Computed values

PBE+D3(BJ) run on In3AlNSb3 (Pmm2, no. 25), under biaxial strain of +0.5% in the (001) plane finished: density of states N(E) averaged over approximately E_F ± 0.2 eV = 0.191 states/eV per atom, strain-induced change in total energy = 0.159 meV atom⁻¹, avg. in-plane stress (+ = tension) = 0.312 GPa
Stillinger-Weber (force field) run on CdZn3SeTe3 (P3m1, no. 156) (remark: without LO-TO splitting) finished: highest optical phonon frequency at Γ = 299 cm^-1
DFT (PBEsol) run on InGa2AlAs4 (Pm, no. 6), uniaxial [010] strain of +2.4% finished: mean atomic volume = 24.3 A^3/atom
DFT (PBEsol) run on InScSi2O7 (C2) finished: mean atomic volume = 11.8 A^3/atom
DFT (PBE) run on HAlO2, 2D form, uniaxial ΔL/L_0 = +1.2% along the in-plane direction orthogonal to a shortest lattice vector finished: valence band maximum below the vacuum level = 5.75 eV
LAK run on Sn3SSe2 (Immm, no. 71) (remark: doubtful: the gap is so narrow that the bands may be crossed or inverted) finished: calculated minimum direct energy gap = 0.119 eV
revPBE run on AuCu5Sn6 (P-3m1, no. 164), under biaxial strain of -1.5% in the (10-10) plane finished: density of states N(E) averaged over approximately E_F ± 0.4 eV = 0.312 states/eV per atom
hybrid DFT (HSE06) run on GeSi3 (R3m, no. 160), under biaxial strain of -1.5% in the (0001) plane finished: calculated minimum direct energy gap = 1.960 eV
DFT (r2SCAN) run on Rb2CsScF6 (I4/m, no. 87), under biaxial strain of +1.2% in the (110) plane finished: effective mass of electrons = 0.52 m_e
DFT (PBE) run on tetragonal SrZrO3, uniaxial [110] strain of -3% finished: effective mass of electrons = 0.74 m_e
hybrid DFT (HSE06) run on SnGeSe2, 2D form, uniaxial ΔL/L_0 = +1.6% along the in-plane direction orthogonal to a shortest lattice vector (remark: doubtful: the k-points may have missed a band edge, or a crossing of bands) finished: calculated E_gap = 1.24 eV
DFT (PBE) run on HfZrO4 (P21/m, no. 11), under biaxial strain of -1% in the (010) plane finished: strain-induced change in total energy = 2.127 meV atom⁻¹, avg. in-plane stress (+ = tension) = -2.761 GPa
PET-OMat-S (machine-learned potential) run on TaNiSi2 (Pmn21, no. 31) finished: lowest zone-centre optic mode frequency (negative when imaginary) = 91.04 cm^-1
revPBE run on FeAlN2O8 (C2, no. 5) (remark: doubtful) finished: effective mass of electrons = 4.84 m_e
PW91 run on Mn2CoNiSb2 (R3m, no. 160) (remark: doubtful: it includes the strain energy of another functional's geometry) finished: formation energy per atom = -0.06 eV per atom
DFT (PBE) run on FeCoNi2B2 (Fmm2, no. 42) finished: largest B–ligand distance in the first coordination shell = 2.164 Å
PBEsol0 run on Ge4SSe3 (Pm, no. 6), uniaxial [100] strain of -1% finished: calculated minimum direct energy gap = 2.171 eV
PBE0@PBE run on SnMgSeTe (P3m1, no. 156), at the lattice parameters of PbMgSeTe finished: calculated E_gap = 1.41 eV
SevenNet-l3i5 (machine-learned potential) run on Al3Ga2N3Sb2 (R3m, no. 160) (remark: without LO-TO splitting) finished: highest optical phonon frequency at Γ = 649 cm^-1
DFT (r2SCAN) run on Zn8S5Se3 (P3m1, no. 156), uniaxial [1-100] strain of +2%, laterally clamped finished: avg. NN distance r_NN = 2.368 Å, shortest center-to-vertex distance in the Se coordination polyhedron = 2.425 Å, largest Se–ligand distance in the first coordination shell = 2.467 Å
DFT (PBEsol) run on TaNbSe5 (I4mm, no. 107), pressurized to 4 GPa finished: mean atomic volume = 34.7 A^3/atom
DFT (PBE) run on Sn3SiSe8 (Immm, no. 71) finished: mean atomic volume = 27.2 A^3/atom
DFT (r2SCAN) run on CsVOF4 (Pnma) finished: total magnetic moment per atom = 0.00 Bohr magnetons per atom
PW91 run on Cd4Zn4STe7 (Cm, no. 8) (remark: doubtful: it includes the strain energy of another functional's geometry) finished: formation energy per atom = -0.38 eV per atom